{"formula": "GaAl4BP6", "sg": "Cm", "xc": "r2SCAN50", "calculated electronic band gap [eV]": 4.1}
{"formula": "Sn₂Te₂Se", "sg": "Cmc2₁, no. 36", "case": "in the Ge₂Te₂Se lattice", "xc": "vdW-DF2", "calculated electronic band gap [eV]": 0.0}
{"formula": "InGaSSe", "sg": "Pmn2₁, no. 31", "xc": "HSE06@PBE", "calculated electronic band gap [eV]": 2.2}
{"formula": "h-BN", "sg": "P6₃/mmc, no. 194", "case": "ε_biax = -4.5% in the (0001) plane", "xc": "GW (G0W0 from PBEsol)", "calculated electronic band gap [eV]": 5.6, "measured": "unstrained BN (hexagonal, P63/mmc): band gap = 5.8 eV (298 K)"}
{"formula": "Sc2Se3", "sg": "Fddd", "case": "+3% uniaxial strain along [001], other dimensions held", "xc": "HSE12s", "calculated electronic band gap [eV]": 1.6, "measured": "unstrained Sc2Se3 (Fddd): band gap = 2.13 eV"}
{"formula": "SrPdCl₆", "sg": "R3̄m, no. 166", "xc": "hybrid DFT (HSE06)", "remark": "doubtful: it relaxed to a cell whose proportions differ from the given one's by over 8%", "calculated electronic band gap [eV]": 2.4}
{"formula": "Lu₂Ir₅B₄", "sg": "Fmmm, no. 69", "xc": "SOGGA11", "calculated electronic band gap [eV]": 0.0}
{"formula": "Li₃BiS₄", "sg": "I4/mmm, no. 139", "xc": "hybrid DFT (HSE06)", "calculated electronic band gap [eV]": 0.0}
{"formula": "Mn3CoFe6Ni6", "sg": "I4mm", "case": "-1.5% uniaxial strain along [001]", "xc": "hybrid DFT (HSE06)", "calculated electronic band gap [eV]": 0.0}
{"formula": "CaNbVO₆", "sg": "Cm, no. 8", "case": "+4.5% [010]/[100] shear strain", "xc": "DFT (r2SCAN)", "calculated electronic band gap [eV]": 2.8}
{"formula": "V", "sg": "Im3̄m, no. 229", "xc": "AM05", "calculated electronic band gap [eV]": 0.0, "measured": "band gap = 0 eV (a metal, no gap)"}
{"formula": "MgAg2SnTe4", "sg": "C2", "xc": "PBE0-1/3", "calculated electronic band gap [eV]": 2.3}
{"formula": "Rb₅AgO₂S", "sg": "P4/mmm, no. 123", "xc": "MS2", "calculated electronic band gap [eV]": 1.7}
{"formula": "Pt₂Ti₃Si₄", "sg": "P3m1, no. 156", "xc": "mBEEF", "calculated electronic band gap [eV]": 0.0}
{"formula": "S", "sg": "Cmcm, no. 63", "case": "at p = 4.5 GPa", "xc": "HSE06+D3", "calculated electronic band gap [eV]": 1.4, "measured": "S (Fddd) at ambient pressure: band gap = 2.6 eV (300 K)"}
{"formula": "SiSe", "sg": "F4̄3m, no. 216", "xc": "rev-vdW-DF2", "calculated electronic band gap [eV]": 0.0}